{"formula": "La2Ir5Ni5", "sg": "Pmmm, orthorhombic", "case": "substitutional Cu on the Ir site (Cu_Ir) (next to 4 Ir and 4 Ni), 1 in 10", "xc": "DFT (PBEsol)", "energy of substitution [eV]": 0.5}
{"formula": "MgZr6Al", "sg": "P4/mmm", "case": "Sn substituting for Al, 1 in 4", "xc": "DFT (PBEsol)", "energy of substitution [eV]": -0.5}
{"formula": "fluorite-type PtSn2", "sg": "Fm-3m", "case": "Lu substituting for Pt, 1 in 8", "xc": "vdW-DF-cx", "remark": "doubtful: it includes the strain energy of another functional's geometry", "energy of substitution [eV]": 1.6}
{"formula": "In5GaP3As3", "sg": "Pm, monoclinic", "case": "substitutional Cd on the In site (Cd_In) (site 2 of 5), 1 in 10", "xc": "r2SCAN+rVV10", "energy of substitution [eV]": 1.0}
{"formula": "CoAl5", "sg": "P-3m1, trigonal", "case": "substitutional Ga on the Al site (Ga_Al) (site 2 of 3), 1 in 20", "xc": "hybrid DFT (HSE06)", "remark": "doubtful: it includes the strain energy of another functional's geometry", "energy of substitution [eV]": 0.3}
{"formula": "SnSi4C5", "sg": "Cm", "case": "Ge substituting for Si (site 1 of 4), 1 in 12", "xc": "MACE-MPA-0 (machine-learned potential)", "energy of substitution [eV]": 1.2}
{"formula": "Mg5Ni", "sg": "P-62m, hexagonal", "case": "substitutional Sn on the Mg site (Sn_Mg) (next to 10 Mg and 2 Ni), 1 in 30", "xc": "vdW-DF", "remark": "doubtful: it includes the strain energy of another functional's geometry", "energy of substitution [eV]": -0.2}
{"formula": "Ti5Si4", "sg": "P41212, tetragonal", "case": "substitutional Zr on the Ti site (Zr_Ti) (14-fold site), 1 in 20", "xc": "hybrid DFT (HSE06)", "remark": "doubtful: it includes the strain energy of another functional's geometry", "energy of substitution [eV]": 0.6}
{"formula": "A15 V3Pd", "case": "substitutional Nb on the vanadium site (Nb_V), 1 in 24", "xc": "DFT (PBEsol)", "energy of substitution [eV]": 0.2}
{"formula": "TiNb2", "sg": "I4/mmm, tetragonal", "case": "substitutional Zr on the Ti site (Zr_Ti), 1 in 9", "xc": "DFT (PBEsol)", "energy of substitution [eV]": 0.1}
{"formula": "SrPdSb", "sg": "I41md, tetragonal", "case": "substitutional Na on the Sr site (Na_Sr), 1 in 10", "xc": "vdW-DF-cx", "remark": "doubtful: it includes the strain energy of another functional's geometry", "energy of substitution [eV]": 2.1}
{"formula": "ScInN2", "sg": "R3m", "case": "C substituting for N (site 2 of 8), 1 in 24", "xc": "hybrid DFT (HSE06)", "remark": "doubtful: it includes the strain energy of another functional's geometry", "energy of substitution [eV]": 4.4}
{"formula": "Cu3NiTe4", "sg": "P-43m, cubic", "case": "substitutional Bi on the Te site (Bi_Te), 1 in 16", "xc": "DFT (r2SCAN)", "energy of substitution [eV]": 0.8}
{"formula": "Sr5Pb3F", "sg": "Fmmm, orthorhombic", "case": "substitutional P on the F site (P_F), 1 in 4", "xc": "DFT (r2SCAN)", "remark": "doubtful: a label or description may not fit the structure that was computed", "energy of substitution [eV]": 5.3}
{"formula": "Ti3InAl2", "sg": "P4/mmm, tetragonal", "case": "substitutional vanadium on the Ti site (next to 8 Al and 4 Ti), 1 in 12", "xc": "hybrid DFT (HSE06)", "energy of substitution [eV]": 0.4}
{"formula": "diamond cubic Sn", "case": "substitutional Pb atom (Pb_Sn), 1 in 32", "xc": "DFT (PBEsol)", "energy of substitution [eV]": 0.4}
{"formula": "Mg6RhIn2", "sg": "P31m, trigonal", "case": "substitutional Al on the In site (Al_In), 1 in 12", "xc": "DFT (PBEsol)", "energy of substitution [eV]": 0.4}
{"formula": "Y2Co12P7", "sg": "P-6, hexagonal", "case": "substitutional Sc on the Y site (Sc_Y) (15-fold site), 1 in 4", "xc": "DFT (r2SCAN)", "energy of substitution [eV]": -0.1}
{"formula": "Cu3SbSe4", "sg": "P-43m, cubic", "case": "substitutional I on the Se site (I_Se), 1 in 16", "xc": "vdW-DF3-opt1", "remark": "doubtful: it includes the strain energy of another functional's geometry", "energy of substitution [eV]": 0.0}
{"formula": "CaPt3PdB", "sg": "P6/mmm, hexagonal", "case": "substitutional Au on the Pd site (Au_Pd), 1 in 6", "xc": "DFT (PBEsol)", "energy of substitution [eV]": -0.2}
{"formula": "Bi2O2Te", "sg": "I4/mmm, tetragonal", "case": "substitutional As on the Te site (As_Te), 1 in 5", "xc": "DFT (PBEsol)", "energy of substitution [eV]": 1.5}
{"formula": "C54 TiSi2", "case": "substitutional Sb on the Ti site (Sb_Ti), 1 in 12", "xc": "MACE-MPA-0 (machine-learned potential)", "energy of substitution [eV]": 4.5}
{"formula": "thortveitite-type Sc2Ge2O7", "case": "substitutional In on the Ge site (In_Ge), 1 in 6", "xc": "r2SCAN+D3(BJ)-ATM", "energy of substitution [eV]": 3.7}
{"formula": "InAl5P4Sb2", "sg": "P3m1, trigonal", "case": "substitutional Ga on the Al site (Ga_Al) (site 1 of 5), 1 in 15", "xc": "r2SCAN+SOC", "energy of substitution [eV]": 0.5}
{"formula": "Ti2Ag", "sg": "I4/mmm", "case": "Si substituting for Ag, 1 in 9", "xc": "BLYP", "remark": "doubtful: it includes the strain energy of another functional's geometry", "energy of substitution [eV]": -0.1}
{"formula": "skippenite (Bi2Se2Te)", "sg": "R-3m", "case": "Zn substituting for Bi, 1 in 14", "xc": "r2SCAN+D3(BJ)", "energy of substitution [eV]": 0.5}
{"formula": "Au3Ag2In3", "sg": "C2/m, monoclinic", "case": "substitutional Mg on the In site (Mg_In) (next to 4 Ag and 6 Au), 1 in 9", "xc": "DFT (PBEsol)", "energy of substitution [eV]": -0.8}
{"formula": "YInV2O8", "sg": "I-4m2, tetragonal", "case": "substitutional Sn on the vanadium site (Sn_V) (site 2 of 2), 1 in 6", "xc": "DFT (PBEsol)", "energy of substitution [eV]": 6.4}
{"formula": "4H-Ge", "case": "substitutional Te atom (Te_Ge) (site 2 of 2), 1 in 72", "xc": "DFT (r2SCAN)", "remark": "doubtful", "energy of substitution [eV]": 1.6}
{"formula": "AgCuAl2S4", "sg": "I-42m", "case": "Ge substituting for Al, 1 in 8", "xc": "hybrid DFT (HSE06)", "remark": "doubtful: it includes the strain energy of another functional's geometry", "energy of substitution [eV]": 3.2}
{"formula": "MgGeAs2", "sg": "I-42d", "case": "In substituting for Ge, 1 in 8", "xc": "vdW-DF3-opt1", "energy of substitution [eV]": 0.4}
{"formula": "ecandrewsite (ZnTiO3)", "case": "substitutional Ge on the Ti site (Ge_Ti), 1 in 8", "xc": "hybrid DFT (HSE06)", "energy of substitution [eV]": 4.8}